{"compound": "B1-phase AlN with Ca occupying 8.33% and Ta occupying 4.17% of cation sites", "system": "fully relaxed Al₄₂Ca₄Ta₂N₄₈ supercell, one special quasi-random structure", "method": "HSE06 on r2SCAN+rVV10 geometries", "remark": "this method missed its lab check", "theoretical band gap (counting any defect levels) [eV]": 2.91}
{"compound": "P42/nmc-phase ZrO₂ (tetragonal)", "system": "pinned to the (111) surface mesh of the polar phase at -1% biaxial strain, own lowest-energy film orientation", "method": "HSE06 on r2SCAN+rVV10 geometries", "remark": "not checked against measurements", "theoretical band gap [eV]": 5.69}
{"compound": "Pca2₁ Hf₀.₅Zr₀.₅O₂", "system": "(111) thin film under 0% biaxial strain, one quasirandom Hf₁₆Zr₁₆O₆₄ supercell", "method": "HSE06 on r2SCAN+rVV10 geometries", "remark": "not checked against measurements", "theoretical band gap [eV]": 5.72}
{"compound": "bulk crystalline Al₀.₆₇Sc₀.₃₃N with a wurtzite lattice", "system": "ordered alloy with zigzag chains of the rarer cation, stress-free", "method": "HSE06 on r2SCAN+rVV10 geometries", "remark": "not checked against measurements", "theoretical band gap [eV]": 4.20}